Simulation summary

monoclinic HfO2 [No. 14], complex formed by Hf-site Zr and N in an interstitial position, charge 0, spin 1/2, about C1 symmetry, nucleus: Hf with 7 O at 2.07 to 2.29 Å and 1 N at 2.21 Å, 2.21 Å from the atom with the most spin by r2SCAN on HSE06 geometries (remark: this charge is never the stable one) => net spin within the atom's Voronoi cell -0.009 electrons
excess Ti atom in non-crystalline Ru50Ti50, optimized from starting points in the largest free-volume pockets, avg. over sites by r2SCAN (remark: a learned potential made the glass) => Bader charge of Ti at its equilibrium site 1.20 e, V_Bader(Ti) at the energy minimum 10.5 Å^3, Ti magmom, relaxed site 0 μ_B, relaxed NN distance around Ti 2.44 Å